Relaxed structures from a DFT study of an Al vacancy near the interface of pseudomorphic Al0.25Ga0.75N on GaN(0001)

They can include metastable forms and reference structures, such as a clean host or a free molecule. Learned potentials proposed many of the starting structures, and made any amorphous part.

A periodic cell (Al19Ga140N160, charge -3), relaxed in r2SCAN:
319
Lattice="12.7344 0 0 0 11.0283 0 0 0 25.7721" pbc="T T T"
N 6.366 7.352 0.619
N -0.001 1.841 0.719
N 3.179 1.838 0.673
N 6.366 1.837 0.717
N 9.553 1.838 0.673
N 1.588 4.594 0.717
N 4.775 4.585 0.722
N 7.957 4.584 0.722
N 11.144 4.594 0.717
N -0.001 7.352 0.675
N 3.175 7.358 0.724
N 9.557 7.358 0.724
N 1.59 10.109 0.72
N 4.765 10.112 0.723
N 7.967 10.112 0.723
N 11.143 10.109 0.72
Ga 1.595 0.922 1.329
Ga 4.769 0.921 1.327
Ga 7.963 0.921 1.327
Ga 11.137 0.922 1.329
Ga -0.001 3.678 1.34
Ga 3.183 3.671 1.328
Ga 6.366 3.673 1.338
Ga 9.549 3.671 1.328
Ga 1.587 6.436 1.329
Ga 4.79 6.441 1.295
Ga 7.942 6.441 1.295
Ga 11.145 6.436 1.329
Ga -0.001 9.184 1.33
Ga 3.182 9.19 1.341
Ga 6.366 9.172 1.295
Ga 9.55 9.19 1.341
N 1.592 0.92 3.295
N 4.772 0.921 3.294
N 7.96 0.921 3.294
N 11.14 0.92 3.295
N -0.001 3.675 3.302
N 3.18 3.673 3.295
N 6.366 3.674 3.301
N 9.552 3.673 3.295
N 1.587 6.433 3.296
N 4.777 6.435 3.277
N 7.954 6.435 3.277
N 11.145 6.433 3.296
N -0.001 9.188 3.296
N 3.18 9.191 3.303
N 6.366 9.186 3.277
N 9.551 9.191 3.303
Ga -0.001 1.837 3.924
Ga 3.183 1.838 3.927
Ga 6.366 1.838 3.923
Ga 9.549 1.838 3.927
Ga 1.591 4.595 3.924
Ga 4.774 4.599 3.914
Ga 7.958 4.599 3.914
Ga 11.141 4.595 3.924
Ga 3.187 7.349 3.915
Ga 9.546 7.349 3.915
Ga -0.001 7.351 3.928
Ga 6.366 7.352 3.913
Ga 1.59 10.109 3.924
Ga 4.779 10.107 3.914
Ga 7.954 10.107 3.914
Ga 11.142 10.109 3.924
N -0.001 1.838 5.883
N 3.182 1.838 5.885
N 6.366 1.837 5.882
N 9.55 1.838 5.885
N 1.591 4.595 5.883
N 4.774 4.596 5.877
N 7.959 4.596 5.877
N 11.142 4.595 5.883
N -0.001 7.352 5.885
N 3.183 7.351 5.878
N 6.366 7.352 5.875
N 9.549 7.351 5.878
N 1.59 10.11 5.883
N 4.775 10.109 5.877
N 7.957 10.109 5.877
N 11.142 10.11 5.883
Ga 1.59 0.919 6.521
Ga 4.775 0.917 6.516
Ga 7.957 0.917 6.516
Ga 11.142 0.919 6.521
Ga -0.001 3.676 6.521
Ga 3.184 3.677 6.518
Ga 6.366 3.677 6.514
Ga 9.548 3.677 6.518
Ga 1.592 6.433 6.518
Ga 4.775 6.433 6.514
Ga 7.957 6.433 6.514
Ga 11.14 6.433 6.518
Ga -0.001 9.19 6.52
Ga 3.184 9.189 6.515
Ga 6.366 9.189 6.513
Ga 9.548 9.189 6.515
N 1.59 0.919 8.472
N 4.774 0.918 8.468
N 7.958 0.918 8.468
N 11.142 0.919 8.472
N 3.182 3.676 8.47
N 6.366 3.676 8.469
N 9.55 3.676 8.47
N 12.733 3.675 8.475
N 1.591 6.432 8.47
N 4.774 6.433 8.466
N 7.958 6.433 8.466
N 11.141 6.432 8.47
N -0.001 9.19 8.471
N 3.182 9.19 8.47
N 6.366 9.19 8.466
N 9.55 9.19 8.47
Ga -0.001 1.837 9.12
Ga 3.183 1.838 9.114
Ga 6.366 1.836 9.113
Ga 9.549 1.838 9.114
Ga 1.592 4.595 9.118
Ga 4.774 4.596 9.115
Ga 7.959 4.596 9.115
Ga 11.14 4.595 9.118
Ga -0.001 7.352 9.114
Ga 3.183 7.35 9.115
Ga 6.366 7.352 9.111
Ga 9.549 7.35 9.115
Ga 1.59 10.11 9.116
Ga 4.776 10.109 9.114
Ga 7.956 10.109 9.114
Ga 11.142 10.11 9.116
N -0.001 1.836 11.068
N 3.182 1.838 11.058
N 6.366 1.833 11.058
N 9.55 1.838 11.058
N 1.592 4.596 11.064
N 4.771 4.596 11.06
N 7.961 4.596 11.06
N 11.14 4.596 11.064
N 3.183 7.348 11.06
N 9.55 7.348 11.06
N -0.001 7.352 11.058
N 6.366 7.351 11.052
N 1.587 10.112 11.063
N 4.777 10.11 11.059
N 7.955 10.11 11.06
N 11.145 10.112 11.063
Ga 1.593 0.92 11.721
Ga 4.774 0.919 11.718
Ga 7.958 0.919 11.718
Ga 11.139 0.92 11.721
Ga -0.001 3.678 11.712
Ga 3.183 3.674 11.72
Ga 6.366 3.674 11.704
Ga 9.549 3.674 11.72
Ga 1.59 6.434 11.72
Ga 4.777 6.434 11.719
Ga 7.955 6.434 11.719
Ga 11.142 6.434 11.72
Ga -0.001 9.188 11.72
Ga 3.183 9.19 11.703
Ga 6.366 9.186 11.718
Ga 9.549 9.19 11.703
N 6.366 3.671 13.632
N 12.733 3.678 13.648
N 3.18 9.191 13.631
N 9.552 9.191 13.631
N 1.621 0.937 13.668
N 4.743 0.938 13.661
N 7.989 0.938 13.661
N 11.111 0.937 13.668
N 3.18 3.639 13.663
N 9.552 3.639 13.663
N 1.558 6.45 13.662
N 4.806 6.45 13.658
N 7.926 6.45 13.658
N 11.174 6.45 13.662
N -0.001 9.154 13.666
N 6.366 9.153 13.658
Ga -0.001 1.84 14.306
Al 3.186 1.839 14.291
Ga 6.366 1.837 14.308
Al 9.547 1.839 14.291
Ga 1.594 4.597 14.309
Ga 4.779 4.594 14.305
Ga 7.953 4.594 14.305
Ga 11.138 4.597 14.309
Al -0.001 7.35 14.291
Ga 3.186 7.354 14.305
Al 6.366 7.351 14.302
Ga 9.546 7.354 14.305
Ga 1.595 10.106 14.304
Ga 4.774 10.106 14.305
Ga 7.958 10.106 14.305
Ga 11.137 10.106 14.304
N 3.181 1.838 16.17
N 9.552 1.838 16.17
N -0.001 1.879 16.25
N 6.366 1.86 16.247
N 1.562 4.581 16.25
N 4.812 4.561 16.227
N 7.92 4.561 16.227
N 11.17 4.582 16.25
N -0.001 7.352 16.169
N 3.176 7.399 16.226
N 6.366 7.351 16.166
N 9.557 7.399 16.226
N 1.617 10.095 16.246
N 4.729 10.09 16.226
N 8.003 10.09 16.226
N 11.115 10.095 16.246
Ga 1.602 0.926 16.866
Ga 4.768 0.905 16.879
Ga 7.964 0.905 16.879
Ga 11.13 0.925 16.866
Al -0.001 3.686 16.863
Ga 3.197 3.675 16.88
Al 6.366 3.672 16.86
Ga 9.535 3.675 16.88
Ga 1.598 6.448 16.879
Ga 4.796 6.441 16.923
Ga 7.936 6.441 16.923
Ga 11.134 6.448 16.879
Ga -0.001 9.179 16.865
Al 3.188 9.187 16.858
Ga 6.366 9.166 16.922
Al 9.544 9.187 16.858
N -0.001 3.677 18.748
N 6.366 3.661 18.742
N 3.172 9.196 18.741
N 9.56 9.196 18.741
N 1.611 0.928 18.817
N 11.121 0.928 18.817
N 4.711 0.969 18.819
N 8.021 0.969 18.819
N 3.151 3.606 18.819
N 9.581 3.605 18.819
N 4.612 6.334 18.756
N 8.12 6.333 18.756
N 1.524 6.463 18.819
N 11.208 6.463 18.819
N -0.001 9.156 18.817
N 6.366 9.381 18.755
Ga -0.001 1.85 19.415
Al 3.169 1.837 19.42
Ga 6.366 1.836 19.403
Al 9.563 1.837 19.42
Ga 1.595 4.609 19.405
Ga 4.783 4.615 19.405
Ga 7.949 4.615 19.405
Ga 11.137 4.609 19.405
Ga 3.217 7.346 19.408
Ga 9.515 7.345 19.408
Al -0.001 7.356 19.421
Ga 1.604 10.096 19.416
Ga 4.794 10.091 19.407
Ga 7.938 10.09 19.407
Ga 11.128 10.096 19.416
N 3.171 1.836 21.317
N 9.561 1.836 21.316
N -0.001 7.356 21.317
N -0.001 1.877 21.382
N 6.366 1.872 21.379
N 1.555 4.579 21.378
N 4.801 4.557 21.382
N 7.931 4.557 21.382
N 11.177 4.579 21.378
N 3.168 7.395 21.383
N 9.564 7.394 21.383
N 1.621 10.09 21.384
N 4.729 10.102 21.383
N 8.004 10.102 21.383
N 11.112 10.09 21.384
N 6.366 7.352 21.639
Ga 4.794 6.442 21.931
Ga 7.938 6.441 21.931
Ga 6.366 9.168 21.931
Ga 1.597 0.919 21.972
Ga 4.768 0.918 21.963
Ga 7.964 0.918 21.963
Ga 11.136 0.919 21.972
Al -0.001 3.682 21.968
Ga 3.186 3.672 21.964
Al 6.366 3.679 21.965
Ga 9.546 3.672 21.964
Ga 1.591 6.442 21.966
Ga 11.142 6.442 21.966
Ga -0.001 9.182 21.973
Al 3.192 9.185 21.97
Al 9.54 9.185 21.97
N 1.622 0.936 23.942
N 4.733 0.949 23.939
N 7.999 0.949 23.939
N 11.111 0.936 23.942
N 3.172 3.629 23.939
N 9.56 3.629 23.939
N -0.001 3.674 23.873
N 6.366 3.675 23.876
N 1.547 6.452 23.941
N 11.185 6.452 23.941
N -0.001 9.149 23.943
N 3.18 9.191 23.88
N 9.552 9.191 23.88
N 4.764 6.427 23.961
N 7.968 6.426 23.961
N 6.366 9.202 23.961
Al 6.366 7.352 24.4
Ga -0.001 1.842 24.525
Al 3.18 1.839 24.534
Ga 6.366 1.844 24.518
Al 9.552 1.839 24.534
Ga 1.588 4.595 24.52
Ga 4.771 4.592 24.521
Ga 7.961 4.592 24.521
Ga 11.144 4.595 24.52
Al -0.001 7.35 24.536
Ga 3.181 7.35 24.524
Ga 9.551 7.349 24.524
Ga 1.597 10.103 24.525
Ga 4.775 10.114 24.523
Ga 7.957 10.114 24.523
Ga 11.135 10.103 24.526

A periodic cell (Al19Ga140N160, charge -2, net moment 1 μB), relaxed in r2SCAN:
319
Lattice="12.7344 0 0 0 11.0283 0 0 0 25.7721" pbc="T T T"
N 6.367 7.35 0.642
N -0.001 1.839 0.719
N 3.18 1.836 0.672
N 6.366 1.835 0.717
N 9.552 1.836 0.675
N 1.588 4.593 0.717
N 4.775 4.586 0.72
N 7.957 4.585 0.726
N 11.144 4.593 0.72
N 0 7.351 0.675
N 3.178 7.354 0.719
N 9.556 7.355 0.727
N 1.591 10.107 0.718
N 4.768 10.108 0.719
N 7.965 10.109 0.721
N 11.142 10.108 0.721
Ga 1.596 0.92 1.332
Ga 4.769 0.918 1.331
Ga 7.962 0.919 1.332
Ga 11.137 0.92 1.335
Ga -0.001 3.676 1.345
Ga 3.183 3.669 1.331
Ga 6.364 3.672 1.344
Ga 9.55 3.668 1.336
Ga 1.588 6.435 1.332
Ga 4.785 6.437 1.312
Ga 7.946 6.437 1.314
Ga 11.147 6.435 1.336
Ga 0 9.183 1.334
Ga 3.183 9.188 1.342
Ga 6.366 9.175 1.312
Ga 9.55 9.19 1.346
N 1.591 0.918 3.295
N 4.771 0.919 3.295
N 7.959 0.92 3.296
N 11.139 0.919 3.297
N 3.18 3.672 3.295
N 6.365 3.673 3.303
N 9.551 3.672 3.298
N 12.732 3.674 3.303
N 1.587 6.432 3.296
N 4.776 6.433 3.285
N 7.955 6.433 3.287
N 11.144 6.432 3.298
N 3.18 9.189 3.302
N 6.365 9.185 3.285
N 9.55 9.19 3.305
N 12.732 9.186 3.297
Ga 3.182 1.837 3.929
Ga 6.365 1.836 3.926
Ga 9.549 1.836 3.931
Ga 12.733 1.836 3.928
Ga 1.591 4.594 3.927
Ga 4.773 4.596 3.921
Ga 7.957 4.596 3.921
Ga 11.14 4.594 3.929
Ga 3.184 7.349 3.921
Ga 9.547 7.349 3.922
Ga -0.001 7.35 3.931
Ga 6.365 7.351 3.921
Ga 1.59 10.108 3.927
Ga 4.776 10.107 3.92
Ga 7.954 10.107 3.921
Ga 11.142 10.108 3.928
N 3.181 1.837 5.886
N 6.365 1.836 5.884
N 9.549 1.837 5.888
N 12.732 1.837 5.886
N 1.589 4.594 5.885
N 4.772 4.595 5.881
N 7.957 4.594 5.882
N 11.14 4.594 5.886
N 3.181 7.35 5.881
N 6.365 7.351 5.881
N 9.548 7.35 5.883
N 12.732 7.351 5.888
N 1.589 10.109 5.885
N 4.774 10.108 5.881
N 7.956 10.108 5.882
N 11.141 10.109 5.886
Ga 1.589 0.918 6.521
Ga 4.773 0.917 6.519
Ga 7.956 0.917 6.52
Ga 11.14 0.918 6.523
Ga 3.182 3.676 6.52
Ga 6.364 3.676 6.518
Ga 9.547 3.676 6.521
Ga 12.732 3.675 6.523
Ga 1.59 6.432 6.52
Ga 4.773 6.432 6.517
Ga 7.956 6.432 6.518
Ga 11.139 6.432 6.521
Ga 3.182 9.189 6.518
Ga 6.364 9.189 6.517
Ga 9.547 9.189 6.519
Ga 12.732 9.19 6.522
N 1.587 0.919 8.474
N 4.772 0.918 8.471
N 7.956 0.918 8.472
N 11.14 0.919 8.475
N 3.18 3.676 8.473
N 6.364 3.676 8.473
N 9.547 3.676 8.474
N 12.731 3.675 8.477
N 1.588 6.432 8.473
N 4.772 6.432 8.47
N 7.956 6.432 8.471
N 11.139 6.432 8.474
N 3.18 9.19 8.473
N 6.364 9.19 8.47
N 9.548 9.189 8.475
N 12.731 9.19 8.474
Ga 3.18 1.837 9.114
Ga 6.364 1.836 9.113
Ga 9.547 1.837 9.115
Ga 12.731 1.836 9.119
Ga 1.59 4.595 9.117
Ga 4.771 4.595 9.115
Ga 7.956 4.595 9.116
Ga 11.138 4.595 9.118
Ga 3.18 7.35 9.114
Ga 9.547 7.35 9.116
Ga 6.364 7.351 9.111
Ga 12.731 7.351 9.114
Ga 1.587 10.109 9.116
Ga 4.773 10.109 9.114
Ga 7.954 10.109 9.115
Ga 11.14 10.109 9.116
N 3.179 1.837 11.06
N 6.363 1.834 11.062
N 9.547 1.838 11.062
N 12.73 1.836 11.07
N 1.589 4.596 11.066
N 4.769 4.595 11.063
N 7.958 4.596 11.065
N 11.137 4.596 11.068
N 3.179 7.348 11.062
N 9.546 7.348 11.065
N 6.363 7.352 11.057
N 12.73 7.352 11.061
N 1.584 10.111 11.065
N 4.774 10.111 11.062
N 7.953 10.111 11.063
N 11.142 10.112 11.066
Ga 1.59 0.92 11.717
Ga 4.77 0.92 11.714
Ga 7.955 0.92 11.715
Ga 11.137 0.92 11.718
Ga 3.179 3.674 11.716
Ga 6.362 3.674 11.701
Ga 9.546 3.674 11.716
Ga 12.731 3.677 11.708
Ga 1.586 6.434 11.716
Ga 4.773 6.434 11.714
Ga 7.951 6.434 11.716
Ga 11.14 6.434 11.716
Ga 3.179 9.19 11.7
Ga 6.362 9.188 11.714
Ga 9.547 9.19 11.701
Ga 12.731 9.188 11.716
N 6.363 3.672 13.635
N 12.729 3.678 13.648
N 3.176 9.191 13.631
N 9.549 9.191 13.635
N 1.618 0.937 13.668
N 4.739 0.939 13.661
N 7.986 0.939 13.662
N 11.107 0.938 13.669
N 3.176 3.639 13.663
N 9.547 3.641 13.667
N 1.553 6.45 13.663
N 4.8 6.45 13.659
N 7.921 6.452 13.665
N 11.169 6.451 13.667
N 6.362 9.155 13.659
N 12.729 9.154 13.667
Al 3.181 1.839 14.286
Ga 6.361 1.836 14.302
Al 9.544 1.838 14.285
Ga 12.731 1.84 14.3
Ga 1.59 4.597 14.303
Ga 4.772 4.593 14.297
Ga 7.949 4.593 14.293
Ga 11.137 4.597 14.301
Ga 3.179 7.355 14.296
Al 6.356 7.355 14.287
Ga 9.545 7.356 14.293
Al 12.731 7.352 14.285
Ga 1.591 10.107 14.298
Ga 4.768 10.108 14.296
Ga 7.955 10.109 14.296
Ga 11.136 10.108 14.298
N 3.177 1.837 16.168
N 9.547 1.842 16.169
N 6.363 1.864 16.246
N 12.73 1.879 16.248
N 1.558 4.581 16.248
N 4.806 4.561 16.224
N 7.918 4.572 16.234
N 11.166 4.582 16.249
N 3.17 7.398 16.223
N 6.354 7.355 16.165
N 9.545 7.394 16.234
N 12.727 7.354 16.169
N 1.614 10.094 16.244
N 4.726 10.091 16.223
N 8 10.094 16.223
N 11.11 10.095 16.245
Ga 7.918 6.452 16.839
Ga 1.598 0.924 16.861
Ga 4.762 0.907 16.872
Ga 7.96 0.91 16.872
Ga 11.129 0.927 16.859
Ga 3.189 3.671 16.872
Al 6.356 3.671 16.854
Ga 9.537 3.673 16.864
Al 12.732 3.683 16.857
Ga 1.593 6.445 16.872
Ga 4.775 6.435 16.907
Ga 11.138 6.446 16.863
Al 3.184 9.187 16.853
Ga 6.361 9.183 16.907
Al 9.54 9.194 16.852
Ga 12.731 9.183 16.861
N 6.356 3.662 18.74
N 12.724 3.679 18.745
N 4.624 6.33 18.748
N 8.162 6.312 18.731
N 3.173 9.19 18.738
N 9.557 9.205 18.74
N 6.379 9.361 18.749
N 1.608 0.926 18.814
N 11.112 0.942 18.812
N 4.713 0.957 18.815
N 8.015 0.976 18.815
N 3.146 3.601 18.814
N 9.56 3.636 18.815
N 1.519 6.459 18.814
N 11.177 6.463 18.815
N 12.726 9.157 18.814
Ga 0 1.849 19.416
Al 3.167 1.829 19.419
Ga 6.355 1.828 19.406
Al 9.556 1.845 19.421
Ga 1.591 4.604 19.406
Ga 4.764 4.606 19.409
Ga 7.924 4.555 19.441
Ga 11.142 4.604 19.416
Ga 3.219 7.344 19.407
Ga 9.558 7.397 19.444
Al 12.73 7.359 19.42
Ga 1.604 10.094 19.416
Ga 4.797 10.077 19.407
Ga 7.936 10.106 19.412
Ga 11.133 10.112 19.418
N 3.173 1.832 21.314
N 9.558 1.84 21.312
N 12.731 7.354 21.312
N 6.365 1.871 21.376
N 12.733 1.877 21.379
N 1.554 4.577 21.375
N 4.8 4.556 21.379
N 7.928 4.559 21.388
N 11.175 4.579 21.38
N 3.175 7.39 21.378
N 9.562 7.395 21.39
N 1.622 10.087 21.38
N 4.736 10.092 21.378
N 8.004 10.101 21.381
N 11.111 10.091 21.381
N 6.385 7.339 21.517
Ga 4.811 6.444 21.926
Ga 6.371 9.149 21.927
Ga 1.597 0.917 21.974
Ga 4.768 0.91 21.965
Ga 7.962 0.918 21.969
Ga 11.135 0.922 21.976
Al 0.001 3.679 21.973
Ga 3.184 3.668 21.968
Al 6.357 3.673 21.976
Ga 9.549 3.668 21.978
Ga 1.595 6.44 21.967
Ga 7.935 6.442 21.966
Ga 11.148 6.44 21.979
Ga 0 9.182 21.975
Al 3.193 9.182 21.969
Al 9.542 9.193 21.981
N 1.622 0.935 23.94
N 4.736 0.942 23.936
N 7.997 0.945 23.938
N 11.109 0.936 23.94
N 3.175 3.629 23.938
N 9.557 3.629 23.942
N 6.367 3.673 23.878
N 12.733 3.673 23.873
N 4.785 6.435 23.948
N 1.551 6.451 23.937
N 11.184 6.451 23.943
N -0.001 9.148 23.94
N 3.181 9.188 23.875
N 6.368 9.177 23.949
N 9.553 9.189 23.881
N 7.957 6.431 23.965
Ga 0 1.84 24.529
Al 3.182 1.836 24.536
Ga 6.365 1.84 24.525
Al 9.551 1.835 24.541
Ga 1.589 4.593 24.525
Ga 4.773 4.594 24.523
Ga 7.958 4.589 24.534
Ga 11.146 4.592 24.53
Al 0.002 7.349 24.54
Ga 3.187 7.348 24.522
Al 6.367 7.349 24.465
Ga 9.553 7.351 24.535
Ga 1.598 10.102 24.528
Ga 4.777 10.106 24.522
Ga 7.955 10.108 24.525
Ga 11.137 10.103 24.531

A periodic cell (Al19Ga140N160, charge -2, net moment 1 μB), relaxed in r2SCAN:
319
Lattice="12.7344 0 0 0 11.0283 0 0 0 25.7721" pbc="T T T"
N 6.366 7.352 0.647
N -0.001 1.84 0.715
N 3.182 1.837 0.668
N 6.366 1.839 0.712
N 9.551 1.837 0.668
N 1.588 4.594 0.713
N 4.776 4.592 0.709
N 7.957 4.592 0.71
N 11.144 4.594 0.713
N -0.001 7.352 0.67
N 3.181 7.354 0.711
N 9.551 7.354 0.711
N 1.592 10.108 0.716
N 4.771 10.108 0.71
N 7.961 10.108 0.71
N 11.141 10.108 0.716
Ga 1.596 0.922 1.331
Ga 4.77 0.921 1.327
Ga 7.962 0.921 1.327
Ga 11.136 0.922 1.331
Ga -0.001 3.676 1.343
Ga 3.183 3.671 1.328
Ga 6.366 3.676 1.337
Ga 9.549 3.671 1.328
Ga 1.587 6.436 1.329
Ga 4.782 6.437 1.318
Ga 7.95 6.437 1.318
Ga 11.145 6.436 1.329
Ga -0.001 9.184 1.331
Ga 3.183 9.189 1.339
Ga 6.366 9.181 1.318
Ga 9.549 9.189 1.339
N 1.592 0.92 3.292
N 4.772 0.92 3.29
N 7.96 0.92 3.29
N 11.14 0.92 3.292
N -0.001 3.676 3.299
N 3.182 3.674 3.29
N 6.366 3.676 3.296
N 9.55 3.674 3.29
N 1.589 6.434 3.291
N 4.777 6.434 3.284
N 7.955 6.434 3.284
N 11.143 6.434 3.291
N -0.001 9.188 3.292
N 3.182 9.19 3.297
N 6.366 9.187 3.284
N 9.55 9.19 3.297
Ga -0.001 1.837 3.927
Ga 3.183 1.838 3.928
Ga 6.366 1.837 3.923
Ga 9.549 1.838 3.928
Ga 1.592 4.595 3.925
Ga 4.774 4.596 3.921
Ga 7.958 4.596 3.921
Ga 11.14 4.595 3.925
Ga -0.001 7.351 3.929
Ga 3.184 7.35 3.922
Ga 6.366 7.352 3.924
Ga 9.548 7.35 3.922
Ga 1.591 10.109 3.926
Ga 4.776 10.108 3.922
Ga 7.956 10.108 3.922
Ga 11.142 10.109 3.926
N -0.001 1.837 5.883
N 3.183 1.838 5.883
N 6.366 1.837 5.88
N 9.55 1.838 5.883
N 1.591 4.595 5.882
N 4.774 4.595 5.879
N 7.958 4.595 5.879
N 11.141 4.595 5.882
N -0.001 7.352 5.884
N 3.183 7.351 5.88
N 6.366 7.352 5.88
N 9.55 7.351 5.88
N 1.591 10.109 5.882
N 4.775 10.109 5.879
N 7.957 10.109 5.879
N 11.142 10.109 5.882
Ga 1.591 0.919 6.522
Ga 4.775 0.918 6.52
Ga 7.957 0.918 6.52
Ga 11.142 0.919 6.522
Ga -0.001 3.676 6.522
Ga 3.183 3.676 6.521
Ga 6.366 3.676 6.52
Ga 9.549 3.676 6.521
Ga 1.592 6.433 6.521
Ga 4.774 6.433 6.52
Ga 7.958 6.433 6.52
Ga 11.14 6.433 6.521
Ga -0.001 9.19 6.522
Ga 3.183 9.19 6.52
Ga 6.366 9.19 6.52
Ga 9.549 9.19 6.52
N 1.59 0.919 8.473
N 4.774 0.918 8.471
N 7.958 0.918 8.471
N 11.142 0.919 8.473
N -0.001 3.676 8.476
N 3.182 3.676 8.472
N 6.366 3.676 8.473
N 9.549 3.676 8.472
N 1.591 6.433 8.472
N 4.774 6.433 8.47
N 7.958 6.433 8.47
N 11.141 6.433 8.472
N -0.001 9.19 8.473
N 3.183 9.19 8.474
N 6.366 9.19 8.47
N 9.549 9.19 8.474
Ga -0.001 1.837 9.12
Ga 3.183 1.838 9.117
Ga 6.366 1.836 9.118
Ga 9.549 1.838 9.117
Ga 1.592 4.595 9.12
Ga 4.774 4.596 9.119
Ga 7.959 4.596 9.119
Ga 11.14 4.595 9.12
Ga -0.001 7.352 9.117
Ga 3.183 7.35 9.118
Ga 6.366 7.352 9.116
Ga 9.549 7.35 9.118
Ga 1.59 10.11 9.118
Ga 4.776 10.109 9.118
Ga 7.956 10.109 9.118
Ga 11.142 10.11 9.118
N -0.001 1.836 11.069
N 3.183 1.838 11.062
N 6.366 1.834 11.064
N 9.55 1.838 11.062
N 1.593 4.596 11.067
N 4.772 4.596 11.065
N 7.96 4.596 11.065
N 11.139 4.596 11.067
N 3.183 7.349 11.065
N 9.549 7.348 11.065
N -0.001 7.352 11.062
N 6.366 7.352 11.058
N 1.588 10.111 11.066
N 4.777 10.11 11.065
N 7.955 10.11 11.065
N 11.144 10.111 11.066
Ga 1.593 0.92 11.72
Ga 4.774 0.919 11.72
Ga 7.958 0.919 11.72
Ga 11.139 0.92 11.72
Ga -0.001 3.677 11.711
Ga 3.184 3.675 11.721
Ga 6.366 3.675 11.708
Ga 9.549 3.675 11.721
Ga 1.59 6.434 11.72
Ga 4.778 6.434 11.722
Ga 7.954 6.434 11.722
Ga 11.142 6.434 11.72
Ga -0.001 9.188 11.719
Ga 3.184 9.19 11.707
Ga 6.366 9.186 11.722
Ga 9.549 9.19 11.707
N 6.366 3.673 13.64
N 12.733 3.678 13.649
N 3.182 9.19 13.638
N 9.55 9.19 13.639
N 1.622 0.937 13.669
N 4.743 0.937 13.666
N 7.989 0.937 13.666
N 11.111 0.937 13.669
N 3.182 3.64 13.667
N 9.55 3.64 13.667
N 1.56 6.451 13.667
N 4.807 6.451 13.666
N 7.925 6.451 13.666
N 11.172 6.451 13.667
N 6.366 9.152 13.666
N 12.733 9.154 13.668
Ga -0.001 1.84 14.301
Al 3.185 1.839 14.288
Ga 6.366 1.838 14.306
Al 9.547 1.839 14.288
Ga 1.593 4.597 14.305
Ga 4.778 4.597 14.308
Ga 7.954 4.596 14.308
Ga 11.139 4.597 14.305
Al -0.001 7.351 14.287
Ga 3.188 7.353 14.307
Al 6.366 7.352 14.307
Ga 9.545 7.353 14.307
Ga 1.594 10.107 14.3
Ga 4.776 10.105 14.307
Ga 7.956 10.105 14.307
Ga 11.137 10.106 14.3
N 3.181 1.838 16.17
N 9.552 1.838 16.17
N -0.001 1.878 16.248
N 6.366 1.863 16.249
N 1.561 4.58 16.25
N 4.81 4.568 16.238
N 7.922 4.567 16.238
N 11.171 4.581 16.25
N -0.001 7.353 16.169
N 3.18 7.395 16.236
N 6.366 7.351 16.179
N 9.552 7.395 16.237
N 1.618 10.094 16.246
N 4.734 10.089 16.236
N 7.998 10.089 16.236
N 11.114 10.094 16.246
Ga 1.601 0.925 16.859
Ga 4.768 0.909 16.871
Ga 7.965 0.909 16.871
Ga 11.132 0.925 16.859
Al -0.001 3.684 16.857
Ga 3.193 3.674 16.871
Al 6.366 3.673 16.857
Ga 9.538 3.674 16.871
Ga 1.595 6.446 16.87
Ga 4.799 6.444 16.931
Ga 7.933 6.444 16.932
Ga 11.137 6.446 16.87
Al 3.187 9.187 16.855
Ga 6.366 9.163 16.931
Al 9.545 9.187 16.855
Ga 12.733 9.18 16.858
N -0.001 3.677 18.745
N 6.366 3.661 18.743
N 3.171 9.196 18.742
N 9.561 9.196 18.742
N 1.611 0.93 18.814
N 11.121 0.929 18.814
N 4.713 0.968 18.817
N 8.019 0.968 18.817
N 3.152 3.608 18.816
N 9.58 3.608 18.816
N 4.632 6.346 18.784
N 8.1 6.346 18.785
N 1.526 6.461 18.816
N 11.206 6.461 18.816
N -0.001 9.156 18.814
N 6.366 9.358 18.784
Ga -0.001 1.849 19.409
Al 3.168 1.837 19.413
Ga 6.366 1.835 19.397
Al 9.565 1.837 19.413
Ga 1.592 4.606 19.399
Ga 4.779 4.605 19.396
Ga 7.954 4.604 19.397
Ga 11.14 4.606 19.399
Ga 3.204 7.348 19.399
Ga 9.528 7.348 19.399
Al -0.001 7.357 19.414
Ga 1.6 10.099 19.41
Ga 4.785 10.098 19.398
Ga 7.946 10.098 19.398
Ga 11.132 10.099 19.41
N 3.171 1.835 21.311
N 9.561 1.835 21.311
N -0.001 7.358 21.312
N -0.001 1.877 21.377
N 6.366 1.87 21.374
N 1.555 4.579 21.374
N 4.801 4.555 21.379
N 7.931 4.554 21.379
N 11.177 4.579 21.374
N 3.166 7.396 21.38
N 9.567 7.396 21.38
N 1.62 10.091 21.379
N 4.726 10.102 21.38
N 8.006 10.102 21.38
N 11.112 10.091 21.379
N 6.367 7.35 21.565
Ga 4.746 6.414 21.925
Ga 7.987 6.413 21.926
Ga 6.366 9.223 21.925
Ga 1.594 0.92 21.97
Ga 4.764 0.925 21.96
Ga 7.968 0.925 21.96
Ga 11.138 0.92 21.97
Al -0.001 3.68 21.965
Ga 3.178 3.666 21.962
Al 6.366 3.672 21.962
Ga 9.554 3.666 21.962
Ga 1.582 6.439 21.963
Ga 11.15 6.44 21.963
Ga -0.001 9.184 21.97
Al 3.183 9.19 21.967
Al 9.549 9.189 21.968
N 1.623 0.938 23.937
N 4.737 0.943 23.934
N 7.995 0.943 23.934
N 11.109 0.938 23.937
N 3.177 3.633 23.934
N 9.555 3.633 23.934
N -0.001 3.675 23.869
N 6.366 3.673 23.869
N 4.797 6.446 23.928
N 7.935 6.445 23.928
N 1.552 6.452 23.935
N 11.18 6.452 23.935
N -0.001 9.15 23.938
N 3.179 9.191 23.872
N 6.366 9.163 23.928
N 9.553 9.191 23.872
Ga -0.001 1.843 24.525
Al 3.182 1.838 24.534
Ga 6.366 1.841 24.52
Al 9.551 1.838 24.534
Ga 1.587 4.593 24.522
Ga 4.776 4.591 24.515
Ga 7.956 4.591 24.515
Ga 11.145 4.593 24.522
Al -0.001 7.351 24.536
Ga 3.182 7.354 24.517
Al 6.366 7.351 24.497
Ga 9.55 7.354 24.517
Ga 1.594 10.106 24.526
Ga 4.771 10.109 24.516
Ga 7.961 10.109 24.516
Ga 11.138 10.106 24.526
